Formula; Symmetry; Case; Theory; Vacuum work function [eV]
Hf₈Sn(101) surface; I4/mmm; film 7.8 angstroms in thickness; DFT (r2SCAN); 3.5
LaIrPdGa₂(100) surface; P4/nmm; film 6.4 angstroms in thickness; MS0; 3.9